Simulation summary

* 2H-AlN, Re atom occupying an Al lattice site (Re_Al), charge -1, spin 5/2, about C3v symmetry, nucleus: Al with 4 N at 1.85 to 1.90 Å, 3.02 Å from the atom with the most spin, mean of 9 alike: PBEsol on HSE06 geometries ²⁷Al nuclear quadrupole coupling constant (NQCC) -3.56 MHz, N↑ − N↓ in the atom's Voronoi cell 0.050 electrons